Task: estimate the DFT-r2SCAN result for BaPd2Si2 in I4/mmm.
Answer: atomic volume 22 Å^3/atom

Task: estimate the DFT-HSE06 result for tetragonal sodium silver selenide NaAgSe in P4/nmm.
Answer: atomic volume 22 Å^3/atom